Within r2SCAN meta-GGA, NbPd12Al3 (P4/mmm) is found to have a (ρλ)_max (worst transport axis) of 27.9 ×10⁻¹⁶ Ω m².
Within r2SCAN meta-GGA, RuBi₂AgO₈ (Cmmm, no. 65) is found to have a (ρλ)_max (worst transport axis) of 46.8 ×10⁻¹⁶ Ω m².
Within r2SCAN meta-GGA, GaZn₂Fe₆ (C2/m, no. 12) is found to have a (ρλ)_max (worst transport axis) of 13.5 ×10⁻¹⁶ Ω m² and a spin polarization of the current of 73 %.
Pd2CuZn (P4/mmm) was studied in r2SCAN meta-GGA, where its (ρλ)_max (worst transport axis) equals 16.3 ×10⁻¹⁶ Ω m².
Zn₃MnZr₄ (P4/mmm, no. 123) was studied in r2SCAN meta-GGA, where its (ρλ)_max (worst transport axis) equals 52.5 ×10⁻¹⁶ Ω m² and its spin polarization of the current equals -5 %.
Within r2SCAN meta-GGA, Mn₄HfGe₆ (Fmm2, no. 42) is found to have a (ρλ)_max (worst transport axis) of 40.4 ×10⁻¹⁶ Ω m².
CuIrNiSr (R3m, no. 160) was studied in r2SCAN meta-GGA, where its (ρλ)_max (worst transport axis) equals 94.5 ×10⁻¹⁶ Ω m².
Within r²SCAN+rVV10, NbZr₂Te₄ (C2/m, no. 12) is found to have a (ρλ)_max (worst transport axis) of 89.7 ×10⁻¹⁶ Ω m².